Simulation summary

Formula	Space group	Method	Absorption of a small sphere in water (400 to 700 nm) [μm²/μm³]	Absorption of a small sphere in water (700 to 1350 nm) [μm²/μm³]
Ca2Au4InGa3	P-4m2	r2SCAN	26	4.9
LaIrPdSn2	P4/nmm	r2SCAN	18	6.5
CaIrO3	Cmcm	r2SCAN	3.1	7.9
CuAu4Al3	I4/mmm	r2SCAN	12	3.1
SrRh2Ga9	P6/mmm	r2SCAN	10	2.3
YAg2Al2	I4/mmm	r2SCAN	27	4.8
Ca4PdCu3	Pmm2	r2SCAN	34	7.0
MgAg12Al6	R-3	r2SCAN	15	3.0
CaSc	P4/nmm	r2SCAN	43	5.7
MgAgZn3	P21/m	r2SCAN	9.5	2.9
AgTeSe	R3m	r2SCAN+rVV10	24	17
Ni3AuN	Pm-3m	r2SCAN	18	8.5
Au3Bi2Sb2	C2/m	r2SCAN+rVV10	14	3.2
LiPdPtGa	I-4m2	r2SCAN	22	4.3
SrScPd	P4/nmm	r2SCAN	31	6.3
LaAuBi	C2/m	r2SCAN+rVV10	12	3.7
Ba2Pt3Si5	Ibam	r2SCAN	19	6.8
PdSnTe	Pca21	r2SCAN	11	2.7
Sr2Cu4Ge3Sb	P-4m2	r2SCAN	23	6.3
La6IrZn5	Cmmm	r2SCAN	18	5.5
Y3Ni8In	R3m	r2SCAN	17	4.4
Zr5Sn	Cmmm	r2SCAN	13	4.8
CaAuGa4	Cmcm	r2SCAN	11	3.1
Cu6SnWS8	P-4m2	r2SCAN	19	4.7
SmPtP	P-6m2	r2SCAN	16	5.8
Sc3Ru3SiAs2	P-62m	r2SCAN	11	4.7
holmium tetraboride	P4/mbm	r2SCAN	21	8.3
Pd5AuAs	P4/mmm	r2SCAN	17	5.0
CrSi2-type vanadium digermanide	-	r2SCAN	8.7	2.7
Ba3Ag2Au	Cmmm	r2SCAN	23	18
A15 Ti3Hg	-	r2SCAN	18	3.4
Y2CuAu4Al3	P-4m2	r2SCAN	27	4.3